* rhombohedral ScIn3S6 (scandium indium sulfide) [R32]: r2SCAN+rVV10 mass per unit volume 4.43 g/cm^3, ΔE vs. competing phases 18 meV/atom, atomization energy per atom 4.18 eV per atom
* orthorhombic ScGaN2 (scandium gallium nitride) [Pna21]: r2SCAN meta-GGA mass per unit volume 4.64 g/cm^3, ΔE vs. competing phases 188 meV/atom, atomization energy per atom 5.34 eV per atom
* tetragonal La2Sn2O5 (lanthanum tin oxide) [P-4m2]: r2SCAN+rVV10 mass per unit volume 6.08 g/cm^3, ΔE vs. competing phases 215 meV/atom, atomization energy per atom 5.88 eV per atom
* triclinic HfNb2O7 (hafnium niobium oxide) [P-1]: r2SCAN+rVV10 mass per unit volume 7.86 g/cm^3, ΔE vs. competing phases 8 meV/atom, atomization energy per atom 7.22 eV per atom
* Co6AlSi [P4/mmm]: r2SCAN meta-GGA mass per unit volume 7.74 g/cm^3, ΔE vs. competing phases 17 meV/atom, atomization energy per atom 4.80 eV per atom, electronic DOS g(EF) 0.40 per eV per atom
* monoclinic AgGeSb2 [Pm]: r2SCAN+rVV10 mass per unit volume 7.00 g/cm^3, ΔE vs. competing phases 62 meV/atom, atomization energy per atom 3.14 eV per atom, electronic DOS g(EF) 0.16 per eV per atom
* monoclinic Sn2OF2 [P21/c]: r2SCAN+U+rVV10 mass per unit volume 5.62 g/cm^3; vs observed: Sn2OF2 (C2/m): density = 5.11 g/cm³ (single crystal, measured density)
* AgCuSF6 [P-1]: r2SCAN+rVV10 mass per unit volume 4.45 g/cm^3, ΔE vs. competing phases 42 meV/atom, atomization energy per atom 3.36 eV per atom
* ZnSbCl7 [C2/m]: r2SCAN+rVV10 mass per unit volume 2.86 g/cm^3, ΔE vs. competing phases 22 meV/atom, atomization energy per atom 2.58 eV per atom
* monoclinic ZrNbMoN5 (zirconium niobium molybdenum nitride) [P21/c]: r2SCAN meta-GGA mass per unit volume 5.48 g/cm^3, ΔE vs. competing phases 57 meV/atom, atomization energy per atom 6.20 eV per atom
* monoclinic KCuVF7 (potassium copper vanadium fluoride) [C2/c]: r2SCAN+U mass per unit volume 3.32 g/cm^3, ΔE vs. competing phases 30 meV/atom
* monoclinic FeCo2Sn3As4 (iron cobalt tin arsenide) [C2/c], no spin: r2SCAN+rVV10 mass per unit volume 7.79 g/cm^3, atomization energy per atom 3.85 eV per atom, electronic DOS g(EF) 0.348 per eV per atom